Simulation summary

Formula & Space group & System & Theory & Remark & Result \\
\hline
monoclinic PbFe$_2$I$_6$ & C2/m, monoclinic & on the lattice of PbMn2I6 & r²SCAN+rVV10 & - & highest spin moment of any atom 3.584 μB \\
monoclinic Sn$_6$AsP$_5$ & Cm, monoclinic & - & SCAN+rVV10 & - & m$_e$* 0.10 m₀ \\
orthorhombic Sr$_5$Se$_4$Te & Immm, orthorhombic & +3.6% uniaxial strain along [001], other dimensions held & PBEsol & - & static ε$_r$ 12.9 \\
trigonal In$_5$GaP$_4$Bi$_2$ & P3m1, trigonal & - & PET-MAD-S 1.6 (machine-learned potential) & - & lowest zone-center optical phonon frequency (negative if imaginary) 21.91 cm⁻¹ \\
K2MgCdAs2 & P-4m2 & - & PBEsol & doubtful & one-third of the trace of the high-frequency dielectric tensor 9.332; n$_∞$ (orientational average) 3.055 \\
Ge4TeSeS4 & P1 & - & r²SCAN & - & Debye temperature Θ$_D$ from the average sound velocity 132.1 K \\
trigonal LaZrCo$_2$Ge$_2$ & P-3m1, trigonal & - & RPA@r²SCAN & - & formation energy per atom -0.62 eV/atom \\
tetragonal La$_2$GaTe & P4/mmm, tetragonal & - & r²SCAN & - & ab-plane ρ × λ 23.55 10⁻¹⁶ Ω m²; c-axis resistivity–mean free path product 18.04 10⁻¹⁶ Ω m² \\
YCuAs & P63/mmc & - & TM & - & V/N 18.4 Å³ per atom \\
tetragonal NbCo$_2$Si$_2$ & I4/mmm, tetragonal & - & rMS-RPBEl & - & calculated E$_g$ 0.00 eV \\
cubic HfVF$_6$ & Fm-3m, cubic & - & LDA+U & - & total magnetic moment per atom 0.38 μB per atom \\
rhombohedral rubidium niobate (RbNbO$_3$) & R3m, rhombohedral & - & MS-PBEl & - & calculated smallest valence-to-conduction band gap at the same k-point 4.122 eV \\
tetragonal Sc$_2$HfVO & P4/mmm, tetragonal & - & LAK & not the ground state & DOS within ~0.2 eV of E$_F$ 0.645 states/eV per atom; spin polarisation near the Fermi level -16.09 %; highest spin moment of any atom 1.904 μB \\
tetragonal NaCd$_2$InSe$_4$ & I-42m, tetragonal & - & r²SCAN & - & m$_e$* 0.15 m₀ \\
tetragonal Ca$_4$GeAs & P4/mmm, tetragonal & on the lattice of Ca4SnAs & r²SCAN & - & room-temperature resistivity 89.4 μΩ-cm \\
rhombohedral Nb$_4$Rh & R-3m, rhombohedral & - & optB86b-vdW & - & formation energy per atom -0.15 eV/atom \\
cubic Pt$_6$CuSb & Fm-3m, cubic & - & LDA & - & V/N 15.0 Å³ per atom \\
cubic ScPdCuSn & F-43m, cubic & - & HSE06 & - & formation energy per atom -0.77 eV/atom \\
trigonal Ga$_2$PAs & P3m1, trigonal & +1% biaxial strain in the (0001) plane & SevenNet-0 (machine-learned potential) & - & V/N 22.5 Å³ per atom \\
tetragonal SnSiO$_4$ & I-4, tetragonal & -2.4% uniaxial strain along [100] & PBEsol & - & V/N 17.4 Å³ per atom \\
monoclinic Zn$_2$Cd$_3$S$_3$Te$_2$ & C2, monoclinic & - & Stillinger-Weber (force field) & - & bulk modulus 62 GPa \\
cubic HfTiMoCu & F-43m, cubic & - & PET-OMat-S (machine-learned potential) & - & lowest zone-center optical phonon frequency (negative if imaginary) 162.5 cm⁻¹ \\
tetragonal K$_2$Li$_2$SeTe & P4mm, tetragonal & +1.2% uniaxial strain along [110] & r²SCAN & - & unit-cell parameter a 4.694 angstrom; lattice parameter c 7.461 angstrom; crystal density 3.017 g/cc; average nearest-neighbor distance 2.950 angstrom; min. Te–1NN distance 2.821 angstrom; first-shell Te bond distance (max.) 2.821 angstrom \\
rhombohedral tetraarsenic triselenide (As$_4$Se$_3$) & R-3m, rhombohedral & at 3 GPa & LDA & - & V/N 20.3 Å³ per atom \\
hexagonal TiIr$_3$ & P6$_3$/mmc, hexagonal & - & MACE-MPA-0 (machine-learned potential) & - & bulk modulus 308 GPa \\
hexagonal Zr$_4$SeS & P-6m2, hexagonal & - & r²SCAN & - & formation energy per atom -1.13 eV/atom \\
tetragonal Ag$_2$TeI$_4$ & I4/m, tetragonal & +1.6% biaxial strain in the (100) plane & GFN1-xTB (tight binding) & without LO-TO splitting & maximum zone-center phonon frequency (no LO-TO splitting) 170 cm⁻¹ \\
monoclinic SrN$_3$Cl & P2$_1$/m, monoclinic & - & B3LYP+SOC & - & Debye temperature Θ$_D$ from the average sound velocity 324.9 K \\
cubic V$_3$W$_5$ & Im-3m, cubic & +0.75% biaxial strain in the (110) plane & PET-OMat-S (machine-learned potential) & - & V/N 15.2 Å³ per atom \\
cubic Ba$_4$Au & Pm-3m, cubic & - & r²SCAN & without LO-TO splitting & maximum zone-center phonon frequency (no LO-TO splitting) 97 cm⁻¹ \\
rhombohedral MgLa$_2$HfO$_6$ & R-3, rhombohedral & - & PET-OMAD-S+D3(BJ) (machine-learned potential) & - & V/N 12.8 Å³ per atom \\
monoclinic calcium monoaluminate (CaAl$_2$O$_4$) & P2$_1$/m, monoclinic & +0.8% biaxial strain in the (001) plane & HSE06 & - & first-shell O bond distance (max.) 1.988 angstrom; ε$_⊥$ (normal to the (001) plane) -0.375 % \\